Compound & Space group & System & Functional & Remark & Result \\
\hline
1T-HfSe$_2$ & P$\bar{3}$m1 & two-dimensional crystal, 5-layer stack & PBE & - & VBM depth below vacuum 5.4 eV \\
TiSiN$_2$O & Cc & - & PBEsol & - & volume 14 Å3/atom \\
Al6As2PSb3 & Cm & - & r2SCAN+rVV10 & - & hole eff. mass (directional harmonic avg.) 0.225 m0 \\
CsO & Immm & (010) surface, 6.4 Å film & HSE06@PBE & - & calculated minimum vertical band gap 2.571 eV \\
Si5C2Ge3 & I-4m2 & - & LDA & doubtful: it includes the strain energy of another functional's geometry & heat of formation 0.3 eV atom⁻¹ \\
Zn$_2$BeS$_2$Te(010) & Imm2 & 5.9-Å-thick slab & PBEsol & - & E$_{vac}$ − E$_{CBM}$ 3.8 eV \\
CrBr$_2$ & C2/m & two-dimensional crystal, 2-layer stack & MACE-MPA-0+D3(BJ) (machine-learned potential) & not the ground state & cleaving energy 0.3 J/m2 \\
RhRu(001) & C2/m & 16.5-Å-thick slab & r²SCAN & - & average nearest-neighbor distance ⟨d$_{NN}$⟩ 2.619 Å; distance between the top and bottom atomic planes of the slab 14.70 Å; shortest interatomic distance 2.590 Å \\
chalcopyrite AgGaS2 & I-42d & (110) surface, 5.9 Å film & LDA & - & E$_{vac}$ − E$_{CBM}$ 4.6 eV \\
W$_3$S$_4$Se$_2$ & Cm & - & RPBE & doubtful: it includes the strain energy of another functional's geometry & heat of formation -0.6 eV atom⁻¹ \\
Li2TaNbO6 & R3 & neutral Li vacancy (site 1 of 2), 40-atom cell, from the pure elements & SevenNet-0 (machine-learned potential) & - & defect formation energy 4.3 eV \\
Al$_4$Ba & I4/mmm & neutral Ba vacancy, 25-atom supercell at +1.5% (001) epitaxial strain & revPBE+D3(BJ) & - & D(E) averaged from about 0.4 eV below to about 0.4 eV above E$_F$ 0.314 states/eV per atom \\
HfRe2S3Se3 & - & sheet & PBE & doubtful & VBM depth below vacuum 5.1 eV \\
NbP & P6$_3$/mmc & O-for-P substitution, 25% O-doped & RPBE & - & D(E) averaged from about 0.4 eV below to about 0.4 eV above E$_F$ 0.441 states/eV per atom \\
Sn$_2$GeSi$_3$N$_8$ & C2 & In-for-Si substitution (site 1 of 2), 1-in-6 replacement & PBE & - & net μ$_{spin}$ per cell 1 μB; largest on-site spin moment 0.181 μB \\
ZrHfN$_2$(11$\bar{2}$0) & P$\bar{6}$m2 & 9.5-Å-thick slab & PBE & - & surface energy σ 2.4 J/m2 \\
Ga$_3$AlIn$_4$P$_8$ & P3m1 & - & PBEsol & - & CBM effective mass 0.11 m0 \\
Al$_7$P$_3$As$_2$Sb$_2$ & R3m & - & r²SCAN & - & lattice parameter along the a axis 4.048 Å; lattice parameter c 69.72 Å \\
zinc blende BeS & - & As-for-S substitution, 3.7% As-doped & PBE & - & net μ$_{spin}$ per cell 0.998 μB; largest on-site spin moment 0.251 μB \\
Al$_2$In$_3$P$_3$As$_2$(010) & Cm & 8.2-Å-thick slab & PBEsol & - & average nearest-neighbor distance ⟨d$_{NN}$⟩ 2.425 Å; distance between the top and bottom atomic planes of the slab 6.920 Å; shortest interatomic distance 2.332 Å \\
Co & - & (0001)-oriented film, thickness: approx. 8 Å & PBE & - & magnetic moment 1.7 μB per atom \\
GaInPSb & P3m1 & - & PBEsol & - & lattice parameter along the a axis 4.199 Å; lattice parameter c 7.066 Å \\
Bi$_2$Sb$_4$Te$_5$Se$_4$ & - & two-dimensional crystal & HSE06 & doubtful & VBM depth below vacuum 5.6 eV \\
CrGe$_2$Se$_3$ & Immm & - & LDA & - & D(E) averaged from about 0.4 eV below to about 0.4 eV above E$_F$ 0.275 states/eV per atom; spin polarisation near the Fermi level 93.82 %; largest on-site spin moment 3.963 μB \\